First-principles data

thermal ALD of Ru on Ru(10-15) from Ru(C2H5)Cp(CO)2, then O2, doses: 10 Pa for 2 s then 100 Pa for 10 s, with 5 s purges
functional: a mean-field microkinetic model on RPBE//rev-vdW-DF2 (worse than guessing on published processes)
remark: this model missed its lab check; every site acts as a step edge in the model; the precursor already loosens a ligand as it lands; the model has no sink for the precursor's carbon, so any that stays limits growth; saturation is unsure, as dense layers rebuild the surface; self-limited growth
net number of Ru atoms deposited per unit area per cycle at 200 °C: 1.6 atoms/nm²